DFT results

Q: What does PBE0-D3(BJ)//ωB97X-D3(BJ) give for the gas-phase dissociative electron attachment e⁻ + SnMeCl2 → SnCl2 + CH3⁻ (remark: not checked against measurements)?
A: The reaction threshold energy from thermochemistry at 0 K is 1.06 eV.

Task: estimate the CCSD(T)//ωB97X-D3(BJ) result for the electron-attachment-induced fragmentation of vapor-phase ZrOF into ZrF⁻ and neutral O (remark: not checked against measurements).
Answer: reaction threshold energy from thermochemistry at 0 K 6.88 eV

Q: What does r²SCAN-D4//ωB97X-D3(BJ) give for the gas-phase dissociative ionization e⁻ + S(OH)(OEt) → S(OH)⁺ + OEt + 2 e⁻ (remark: not checked against measurements; a structure keeps a stray imaginary mode)?
A: The reaction threshold energy from thermochemistry at 0 K is 11.84 eV.

Q: What does ωB97M-V//ωB97X-D3(BJ) give for electron-impact ion-pair formation from gas-phase TaO2Cl giving TaO2⁺ and Cl⁻ (remark: not checked against measurements)?
A: The reaction threshold energy from thermochemistry at 0 K is 9.66 eV.

Task: estimate the PBE0-D3(BJ)//ωB97X-D3(BJ) result for the gas-phase ion-pair formation e⁻ + Ni(dmap)2 → Ni(dmap)⁻ + dmap⁺ (rearranged) + e⁻ (dmap: 1-dimethylamino-2-propoxo) (remark: not checked against measurements; a ground state's spin is unsure).
Answer: reaction threshold energy from thermochemistry at 0 K 8.83 eV

Q: What does r²SCAN-D4//ωB97X-D3(BJ) give for the gas-phase ion-pair formation e⁻ + SbH2(NEtMe) → SbH2⁻ + NEtMe⁺ (rearranged) + e⁻ (remark: not checked against measurements)?
A: The reaction threshold energy from thermochemistry at 0 K is 5.86 eV.

Q: What does B2GP-PLYP-D3(BJ)//ωB97X-D3(BJ) give for the electron-attachment-induced fragmentation of vapor-phase TiHF into TiH⁻ and neutral F (remark: not checked against measurements)?
A: The reaction threshold energy from thermochemistry at 0 K is 5.72 eV.

Q: What does B2GP-PLYP-D3(BJ)//ωB97X-D3(BJ) give for the gas-phase dissociative electron attachment e⁻ + InMe(Me-amd) → In(Me-amd) + CH3⁻ (Me-amd: N,N'-dimethylacetamidinato) (remark: not checked against measurements)?
A: The reaction threshold energy from thermochemistry at 0 K is 0.85 eV.